Simulation summary

compound; system; theory; remark; result
a free-standing (110) film of 3 cation layers cut from monoclinic (P21/c) HfO2; bare; HSE06 on r2SCAN+rVV10 geometries; "this method missed its lab check; it may have no barrier to the lower form; only metastable; the k-mesh can miss a band edge"; "ionization energy (IE) from the bulk VBM to the higher of the two faces' vacuum levels 6.80 eV; IE from the bulk valence band edge (lower-E_vac face) 6.68 eV"
slab model of the orthorhombic Pbcn Hf0.5Zr0.5O2 (001) surface (free-standing, 4 cation layers); indexed on a 5.0 × 5.7 × 5.2 Å cell, Hf and Zr in alternate planes, bare; r2SCAN+rVV10; "the same calculation in HSE06 missed its lab check; the k-mesh can miss a band edge"; depth of the bulk valence band maximum below the average of the two surface vacuum levels 7.51 eV
unsupported (011) nanosheet comprising 8 cationic layers of m-ZrO2 (P21/c); with 3 × (O replaced by NH) on each face per 38 Å² cell; r2SCAN+rVV10; "the same calculation in HSE06 missed its lab check; sensitive to the arrangement of H; the k-mesh can miss a band edge"; depth of the bulk valence band maximum below the average of the two surface vacuum levels 5.66 eV